First-principles data

When ZnCu2GeS2Se2 in C2, #5 is calculated with PBEsol, the energy of formation is -0.41 eV/atom.

When C14H10N2 in P21/c, #14 is calculated with HSE06+D3(BJ), the calculated smallest direct gap is 3.427 eV.

We ran r2SCAN on Ir7RhNi2 in P3m1 (+3% uniaxial strain along [0001], other dimensions held) (remark: doubtful: the average over energy may be far from the value at the Fermi level itself, and can even change the other way) and found that its density of states within about 0.2 eV of the Fermi level is 1.445 states/eV per atom.

We ran MACE-MPA-0 (machine-learned potential) on Co2Ir5SiGe3 in P3m1, #156 and found that its energy of formation is -0.05 eV/atom.